Simulation summary

Q: What does PBE0-D3(BJ)//ωB97X-D3(BJ) give for the gas-phase ion-pair formation e⁻ + Pd(allyl)(OH) → Pd(allyl)⁺ + OH⁻ + e⁻ (remark: not checked against measurements)?
A: The 0 K thermochemical limit for the reaction is 8.07 eV.

Task: estimate the B2GP-PLYP-D3(BJ)//ωB97X-D3(BJ) result for the dissociation of an isolated MoClBr3 molecule into MoBr3 and Cl⁻ upon capture of a free electron (remark: not checked against measurements).
Answer: 0 K thermochemical limit for the reaction 0.08 eV